With HSE06-D3(BJ)//r2SCAN+rVV10, we obtain for the reaction Si2Cl6(g) → Si2Cl5* + Cl* (dissociative adsorption) at two neighbouring rebonded atoms at a step's foot (bare Si and bare Si) on otherwise H-covered Si(001)-2×1 with rebonded SB steps (4.73 nm² cell) (remark: r2SCAN+rVV10 missed its lab check on barriers; a higher saddle may lie on the way; the saddle covers only part of the step) a barrier height referenced to the adsorbed state of 0.77 eV, a TS energy vs. separated reactants of -0.89 eV, a reverse reaction barrier of 2.32 eV and an effective energy barrier (largest climb from any state to any later state on the path) of 0.77 eV.
Calculations on the reaction O-H* + HfCp2Cl2 → O-Hf(C5H5)2Cl* + HCl (first ligand exchange) on SiO2(101) surface (α-cristobalite) bearing 4.9 OH/nm² as single silanols (surface cell area 1.63 nm²) with r2SCAN+rVV10 (remark: this method missed its lab check on barriers) yield a barrier height referenced to the adsorbed state of 0.53 eV, a TS energy vs. separated reactants of -0.36 eV, a reverse barrier from the adsorbed products of 0.40 eV and a maximum uphill energy along the full pathway through desorption, from any state to any later one of 0.64 eV.
With optB88-vdW//r2SCAN+rVV10, we obtain for the reaction Mo(CO)5* + H2 → Mo(CO)5(H2) (which leaves the surface) on amorphous Si3N4 with 4.3 NH2 and 4.3 NH per nm², carrying the product of Mo(CO)6 → Mo(CO)5* + CO (1.16 nm² cell) (remark: not checked against measurements; its edge-sharing tetrahedra may be unusually reactive; one patch of a glass that a learned potential made; the slab has a lower form) a surface reaction barrier starting from the adsorbed state of 1.03 eV, an apparent activation energy relative to the separated reactants of 0.90 eV, a reaction energy with the products still adsorbed, referenced to the separated reactants of 0.53 eV, a ΔE_r for non-interacting reactants going to non-interacting products of 1.29 eV and an energy required to desorb the gaseous product of 0.76 eV.
With HSE06-D3(BJ)//r2SCAN+rVV10, we obtain for the reaction SiCl2(g) + Cl* → SiCl3* (insertion in a surface bond) at a surface Ge atom next to Ge on Cl-covered Si(001)-2×1 (2.36 nm² cell) (remark: not checked against measurements) a barrier height referenced to the adsorbed state of 0.20 eV, a TS energy vs. separated reactants of -0.21 eV, a reverse reaction barrier of 1.90 eV and an effective energy barrier (largest climb from any state to any later state on the path) of 0.20 eV.